{"formula": "SnZr3", "sg": "Fm-3m, cubic", "case": "neutral Sn-on-Zr antisite (next to 8 Zr), supercell size: 32 atoms", "xc": "PBEsol", "average outward movement of the atoms coordinating the defect site [Å]": -0.043, "largest displacement magnitude among host-lattice atoms [Å]": 0.137}
{"formula": "HfN3TiV", "sg": "P3m1, trigonal", "case": "neutral missing vanadium atom, supercell size: 24 atoms", "xc": "PBEsol", "average outward movement of the atoms coordinating the defect site [Å]": 0.053, "largest displacement magnitude among host-lattice atoms [Å]": 0.087}
{"formula": "Se2Te2TiZr", "sg": "P2/m, monoclinic", "case": "neutral missing Zr atom, biaxially strained by -0.8% in the (001) plane (ordered-cell indices), supercell of 24 atoms", "xc": "PBE+D3(BJ)", "average outward movement of the atoms coordinating the defect site [Å]": -0.068, "largest displacement magnitude among host-lattice atoms [Å]": 0.285}
{"formula": "CHfN2Ti2", "sg": "I4mm, tetragonal", "case": "neutral missing Hf atom, supercell size: 30 atoms", "xc": "PBEsol", "average outward movement of the atoms coordinating the defect site [Å]": 0.085, "largest displacement magnitude among host-lattice atoms [Å]": 0.129}
{"formula": "tetradymite-type Sb2SeTe2", "sg": "R-3m", "case": "neutral Sb vacancy, under +2% of biaxial strain in the (0001) plane, 35-atom cell", "xc": "PBE+D3(BJ)", "average outward movement of the atoms coordinating the defect site [Å]": 0.030, "largest displacement magnitude among host-lattice atoms [Å]": 0.105}
{"formula": "Cu3Se2", "sg": "Cm", "case": "neutral Cu vacancy (8-fold site), 30-atom cell", "xc": "r2SCAN", "average outward movement of the atoms coordinating the defect site [Å]": 0.004, "largest displacement magnitude among host-lattice atoms [Å]": 0.128}
{"formula": "beta-AlGaO3", "case": "neutral Al-on-Ga antisite, supercell size: 30 atoms", "xc": "PBE", "average outward movement of the atoms coordinating the defect site [Å]": -0.063, "largest displacement magnitude among host-lattice atoms [Å]": 0.082}
{"formula": "GeSb2Se4", "sg": "R3m", "case": "neutral Sb-on-Ge antisite, 28-atom cell", "xc": "rev-vdW-DF2", "average outward movement of the atoms coordinating the defect site [Å]": 0.065, "largest displacement magnitude among host-lattice atoms [Å]": 0.073}
{"formula": "CN2Ti3", "sg": "P-3m1, trigonal", "case": "neutral missing Ti atom (site 1 of 3), supercell size: 48 atoms", "xc": "PBEsol", "average outward movement of the atoms coordinating the defect site [Å]": 0.067, "largest displacement magnitude among host-lattice atoms [Å]": 0.073}
{"formula": "O2SeSrTi", "sg": "P4mm, tetragonal", "case": "neutral Ti-on-Sr antisite, supercell size: 30 atoms", "xc": "PBEsol", "average outward movement of the atoms coordinating the defect site [Å]": -0.160, "largest displacement magnitude among host-lattice atoms [Å]": 0.189}
{"formula": "half-Heusler PdSbSc", "case": "neutral Pd-on-Sc antisite, supercell size: 24 atoms", "xc": "r2SCAN", "average outward movement of the atoms coordinating the defect site [Å]": 0.086, "largest displacement magnitude among host-lattice atoms [Å]": 0.086}
{"formula": "C2GeSi2Sn", "sg": "P3m1, trigonal", "case": "neutral missing Ge atom, supercell size: 24 atoms", "xc": "r2SCAN", "average outward movement of the atoms coordinating the defect site [Å]": -0.395, "largest displacement magnitude among host-lattice atoms [Å]": 0.447}
{"formula": "MnS", "sg": "R-3m, rhombohedral", "case": "neutral missing S atom, supercell size: 28 atoms", "xc": "PBEsol", "average outward movement of the atoms coordinating the defect site [Å]": -0.277, "largest displacement magnitude among host-lattice atoms [Å]": 0.743}
{"formula": "GeSn3", "sg": "P2/m, monoclinic", "case": "neutral Ge-on-Sn antisite (next to 2 Ge and 2 Sn), supercell size: 32 atoms", "xc": "LDA", "average outward movement of the atoms coordinating the defect site [Å]": -0.127, "largest displacement magnitude among host-lattice atoms [Å]": 0.135}
{"formula": "Si5C4Ge", "sg": "I-4", "case": "neutral Ge vacancy, 40-atom cell", "xc": "PBE", "average outward movement of the atoms coordinating the defect site [Å]": -0.247, "largest displacement magnitude among host-lattice atoms [Å]": 0.333}
{"formula": "Al5InN6", "sg": "Cm, monoclinic", "case": "neutral missing Al atom (site 1 of 5), supercell size: 36 atoms", "xc": "r2SCAN", "average outward movement of the atoms coordinating the defect site [Å]": 0.281, "largest displacement magnitude among host-lattice atoms [Å]": 0.310}